Simulation summary

Compound & Space group & System & Theory & Remark & Net moment [μB/atom] \\
\hline
tetragonal CrCa$_{2}$O$_{3}$I & P4/nmm, No. 129 & - & rVV10 & - & 0.43 \\
rhombohedral Mn$_{4}$Pt$_{3}$ & R3, No. 146 & external pressure of 5 GPa & DFT-HSE06 & not the ground state & 2.55 \\